Within ωB97M-V/SMD//B3LYP-D4, the intermediate in the aqueous cleavage of the Si-O bond of Si(OH)-O at a corner of the prism Si6O9, on the edge between its two triangles, whose other corners bear H (a cluster model of SiO2) by HF with H3O⁺ (3 further explicit waters, etchant at 1 mol/L, its parts already together, associative path; at this point: adduct) is found to have a Si-O Wiberg bond order (bond to the leaving group) of 0.65, an IAO charge on the central Si atom of 1.91 e, a net atomic charge of the leaving O from IAO population analysis of -1.00 e and a WBI(Si–F, new bond) of 0.44. Within ωB97M-V/SMD//B3LYP-D4, the intermediate in the aqueous cleavage of the Si-O bond of Si(CH3)2F-OSiH3 (a cluster model of a low-k organosilicate) by OH⁻ (3 further explicit waters, etchant at 1 mol/L, associative path; at this point: adduct) is found to have a Si-O Wiberg bond order (bond to the leaving group) of 0.47, an IAO charge on the central Si atom of 1.69 e and a net atomic charge of the leaving O from IAO population analysis of -1.03 e. Within ωB97M-V/SMD//B3LYP-D4, the second intermediate in the aqueous cleavage of the Si-O bond of Si(OH)3-OGe(OH)3 (a cluster model of SiGe's oxide) by water (helped by H3PO4) (3 further explicit waters, etchant at 1 mol/L, associative path; at this point: adduct) is found to have a Si-O Wiberg bond order (bond to the leaving group) of 0.48, an IAO charge on the central Si atom of 1.87 e and a net atomic charge of the leaving O from IAO population analysis of -0.93 e. the first transition state in the aqueous cleavage of the Si-O bond of Si(OH)2-O in the ring Si(OH)2O(SiH2O)4 (a cluster model of SiO2) by HF2⁻ (3 further explicit waters, etchant at 1 mol/L, associative path; at this point: Si-F forms) was studied in ωB97M-V/SMD//B3LYP-D4, where its Si-O Wiberg bond order (bond to the leaving group) equals 0.67, its IAO charge on the central Si atom equals 1.89 e, its net atomic charge of the leaving O from IAO population analysis equals -1.01 e and its Wiberg bond order (WBO) of the forming silicon–fluorine bond equals 0.25.